Computed values

At the rMS-RPBEl level, K2ZrTaN6 (space group P4/mmm) (P4/mmm order with 33% unlike pairs) shows an electronic DOS in a window of about ±0.4 eV centered on the Fermi energy of 0.989 states/eV per atom. According to GFN1-xTB (tight binding), ordered Si0.5Ge0.3Sn0.2 (space group Cm) (ε_[001] = -1.5%, uniaxial) has an average volume per atom of 24.0 Å3/atom. According to MACE-MPA-0 (machine-learned potential), ThBi (space group Pm-3m) has an average volume per atom of 30.7 Å3/atom. According to LDA, Zr6PdSe2 (space group P-62m) has an electronic DOS in a window of about ±0.2 eV centered on the Fermi energy of 0.608 states/eV per atom. At the r²SCAN level, PdAuAl2 (space group C2/m) shows a calculated density of 9.286 g/cm3, an avg. NN distance rNN of 2.583 angstrom, a cell parameter a of 12.95 angstrom, a b of 3.129 angstrom, a lattice parameter c of 6.454 angstrom and a cell angle beta (conventional cell) of 102.1 deg. According to r2SCAN+D3(BJ), NbW3Se7Te (space group P3m1) has an average volume per atom of 21.5 Å3/atom. According to HLE17, Ti2Mn2VFeAl2 (space group P-4m2) (remark: doubtful) has a magnetic moment per atom of 0.99 Bohr magnetons per atom. At the GGA-PBEsol level, HfTaIr6 (space group Fm-3m) shows an average volume per atom of 14.9 Å3/atom.